Compound, Theory, Remark, (-2/-1) double acceptor level above the valence band [eV], (-2/-1) double acceptor level below the conduction band [eV], Vacuum-referenced (-1/-2) charge transition level [eV]
V_Mo–Vac_Te defect complex in free-standing monolayer 2H-MoTe₂, rev-vdW-DF2, its spin or shape changed in this method; such values missed their lab check, 1.25, -0.14, -3.83